Calculations on the reaction tBuCOOH → O2CtBu* + H* (by O-H scission; tBuCOOH = pivalic acid) on amorphous Al2O3 with 7.2 OH per nm² (1.11 nm² cell, gas at 10 Pa) with transition-state theory on rev-vdW-DF2//r²SCAN+rVV10 (remark: this method missed its lab check on sticking probabilities; includes a surface proton's move; one patch of a glass that a learned potential made; the product can fall back, so it assumes a further step that takes 1 s; the slab has a lower form; with estimated vibrations) yield a log10 of the net rate per site in s⁻¹ at 150 °C, for this reaction in the absence of competing ones of 0.3, a log10 of the net rate per site in s⁻¹ at 250 °C, for this reaction in the absence of competing ones of -0.7, a log10 of the net rate per site in s⁻¹ at 350 °C, for this reaction in the absence of competing ones of -2.7 and a log10 of the net rate per site in s⁻¹ at 450 °C, for this reaction in the absence of competing ones of -4.2. With transition-state theory on rev-vdW-DF2//r²SCAN+rVV10, we obtain for the reaction O-[C3H9Si]* + InCp → O-In* + [C3H9Si]C5H5 (InCp = (cyclopentadienyl)indium) at a full inhibitor layer of (dimethylamino)trimethylsilane (bound by SiMe3(NMe2) + H* → SiC3H9* + C2H7N; 2.8 per nm²) on amorphous SiO2 with 4.1 OH/nm² (1.45 nm² cell, gas at 10 Pa) (remark: not checked against measurements; one patch of a glass that a learned potential made; the slab has a lower form; with estimated vibrations) a log10 of the net rate per site in s⁻¹ at 150 °C, for this reaction in the absence of competing ones of -24.0, a log10 of the net rate per site in s⁻¹ at 250 °C, for this reaction in the absence of competing ones of -19.2 and a log10 of the net rate per site in s⁻¹ at 350 °C, for this reaction in the absence of competing ones of -16.0. With transition-state theory on rev-vdW-DF2//r²SCAN+rVV10, we obtain for the reaction NH2* + HexSH → C6H13S* + NH3 (HexSH = hexanethiol) on NH2/NH-terminated amorphous Si3N4 (4.3 NH2/nm², 4.3 NH/nm²) (1.16 nm² cell, gas at 10 Pa) (remark: this method missed its lab check on sticking probabilities; a higher saddle may lie on the way; its edge-sharing tetrahedra may be unusually reactive; one patch of a glass that a learned potential made; the slab has a lower form) a log10 of the net rate per site in s⁻¹ at 150 °C, for this reaction in the absence of competing ones of -5.4, a log10 of the net rate per site in s⁻¹ at 250 °C, for this reaction in the absence of competing ones of -4.8, a log10 of the net rate per site in s⁻¹ at 350 °C, for this reaction in the absence of competing ones of -4.4 and a log10 of the net rate per site in s⁻¹ at 450 °C, for this reaction in the absence of competing ones of -4.1. Calculations on the reaction Ru(PhEt)(Et-chd) → Ru(PhEt)* + Et-chd* (Ru(PhEt)(Et-chd) = (1-ethyl-1,4-cyclohexadiene)(ethylbenzene)ruthenium) at a full inhibitor layer of acetic acid (bound by AcOH → C2H3O2* + ½ H2; 7.6 per nm²), less one molecule per cell, on clean Ru(0001) surface (1.57 nm² cell, gas at 10 Pa) with transition-state theory on r²SCAN+rVV10 (remark: not checked against measurements; a surface atom is drawn up, over an unknown barrier; from a constrained structure, not a true saddle; the final products' energy is unknown; with estimated vibrations) yield a log10 of the net rate per site in s⁻¹ at 150 °C, for this reaction in the absence of competing ones of -84.1, a log10 of the net rate per site in s⁻¹ at 250 °C, for this reaction in the absence of competing ones of -68.1 and a log10 of the net rate per site in s⁻¹ at 350 °C, for this reaction in the absence of competing ones of -57.1. With transition-state theory on rev-vdW-DF2//r²SCAN+rVV10, we obtain for the reaction Ru(tmm)(CO)3 → Ru(tmm)(CO)2* + CO* (Ru(tmm)(CO)3 = tricarbonyl(trimethylenemethane)ruthenium) on clean (100)-oriented TiN surface (1.16 nm² cell, gas at 10 Pa) (remark: this method missed its lab check on sticking probabilities; the product can fall back, so it assumes a further step that takes 1 s) a log10 of the net rate per site in s⁻¹ at 150 °C, for this reaction in the absence of competing ones of -1.9, a log10 of the net rate per site in s⁻¹ at 250 °C, for this reaction in the absence of competing ones of -4.2, a log10 of the net rate per site in s⁻¹ at 350 °C, for this reaction in the absence of competing ones of -5.6 and a log10 of the net rate per site in s⁻¹ at 450 °C, for this reaction in the absence of competing ones of -6.7. With transition-state theory on optB88-vdW//r²SCAN+rVV10, we obtain for the reaction AlHMe2 → AlMe2* + H* (AlHMe2 = hydridodimethylaluminium) on clean Cu(111) surface (0.88 nm² cell, gas at 10 Pa) (remark: r2SCAN+rVV10 missed its lab check on sticking probabilities; assumes that the H is carried off; no saddle was found) a log10 of the net rate per site in s⁻¹ at 150 °C, for this reaction in the absence of competing ones of 4.5, a log10 of the net rate per site in s⁻¹ at 250 °C, for this reaction in the absence of competing ones of 4.5, a log10 of the net rate per site in s⁻¹ at 350 °C, for this reaction in the absence of competing ones of 4.4 and a log10 of the net rate per site in s⁻¹ at 450 °C, for this reaction in the absence of competing ones of 4.4. With transition-state theory on HSE06-D3(BJ)//r²SCAN+rVV10, we obtain for the reaction O-H* + Hf(OtBu)4 → O-Hf(OtBu)3* + tBuOH (Hf(OtBu)4 = tetrakis(tert-butoxo)hafnium) at a full inhibitor layer of acetic acid (bound by AcOH + OH* → C2H3O2* + H2O; 6.7 per nm²), less one molecule per cell, on amorphous HfO2 with 6.7 OH per nm² (1.19 nm² cell, gas at 10 Pa) (remark: not checked against measurements; a higher saddle may lie on the way; a surface atom is drawn up, over an unknown barrier; an unconfirmed saddle; crowded by its periodic images; one patch of a glass that a learned potential made; with estimated vibrations) a log10 of the net rate per site in s⁻¹ at 150 °C, for this reaction in the absence of competing ones of -10.1, a log10 of the net rate per site in s⁻¹ at 250 °C, for this reaction in the absence of competing ones of -9.2 and a log10 of the net rate per site in s⁻¹ at 350 °C, for this reaction in the absence of competing ones of -8.6. With transition-state theory on optB88-vdW//r²SCAN+rVV10, we obtain for the reaction [C4H9S]* + MoO2(acac)2 → acac* + [C4H9S]MoO2(acac) (MoO2(acac)2 = bis(acetylacetonato)dioxomolybdenum) at a full inhibitor layer of butanethiol (bound by BuSH → C4H9S* + ½ H2; 5.9 per nm²) on clean Mo(110) surface (1.54 nm² cell, gas at 10 Pa) (remark: not checked against measurements; a structure isn't fully relaxed; from a constrained structure, not a true saddle; its electronic state is in doubt; the final products' energy is unknown; with estimated vibrations) a log10 of the net rate per site in s⁻¹ at 150 °C, for this reaction in the absence of competing ones of -78.9, a log10 of the net rate per site in s⁻¹ at 250 °C, for this reaction in the absence of competing ones of -64.9 and a log10 of the net rate per site in s⁻¹ at 350 °C, for this reaction in the absence of competing ones of -55.3. With transition-state theory on r²SCAN+rVV10, we obtain for the reaction HfCp(NMe2)3 → C11H22HfN3* + H* (by C-H scission; HfCp(NMe2)3 = (cyclopentadienyl)tris(dimethylamido)hafnium) at a full inhibitor layer of thiophene (bound by thiophene → C4H4S*; 2.7 per nm²), less one molecule per cell, on bare W(110) (1.48 nm² cell, gas at 10 Pa) (remark: not checked against measurements; assumes that the H is carried off; from a constrained structure, not a true saddle; the true top may be higher; with estimated vibrations) a log10 of the net rate per site in s⁻¹ at 150 °C, for this reaction in the absence of competing ones of 4.1, a log10 of the net rate per site in s⁻¹ at 250 °C, for this reaction in the absence of competing ones of 3.0 and a log10 of the net rate per site in s⁻¹ at 350 °C, for this reaction in the absence of competing ones of 1.4. With transition-state theory on r²SCAN+rVV10, we obtain for the reaction C6H11* + H2 → C6H12 + H* at a full inhibitor layer of 3-hexyne (bound by hexyne + H* → C6H11*; 2.7 per nm²) on amorphous TiO2 with 4.1 OH/nm² (1.46 nm² cell, gas at 10 Pa) (remark: this method missed its lab check on layers' densities and losses; one patch of a glass that a learned potential made; the loss may only thin the layer; with estimated vibrations) a log10 of the net rate per site in s⁻¹ at 150 °C, for this reaction in the absence of competing ones of -33.6, a log10 of the net rate per site in s⁻¹ at 250 °C, for this reaction in the absence of competing ones of -26.7, a log10 of the net rate per site in s⁻¹ at 350 °C, for this reaction in the absence of competing ones of -22.1 and a log10 of the net rate per site in s⁻¹ at 450 °C, for this reaction in the absence of competing ones of -18.7. With transition-state theory on rev-vdW-DF2//r²SCAN+rVV10, we obtain for the reaction MoO2Br2 → MoO2Br* + Br* (with one of the surface's OH pulled off it and onto the Mo) on Cu2O(100) with 5.6 bridging OH per nm² (a model of copper's native oxide) (1.43 nm² cell, gas at 10 Pa) (remark: this method missed its lab check on sticking probabilities; an electron probably moves on adsorption; its electronic state is in doubt; the product can fall back, so it assumes a further step that takes 1 s) a log10 of the net rate per site in s⁻¹ at 150 °C, for this reaction in the absence of competing ones of 3.4, a log10 of the net rate per site in s⁻¹ at 250 °C, for this reaction in the absence of competing ones of 0.3, a log10 of the net rate per site in s⁻¹ at 350 °C, for this reaction in the absence of competing ones of -1.9 and a log10 of the net rate per site in s⁻¹ at 450 °C, for this reaction in the absence of competing ones of -3.5.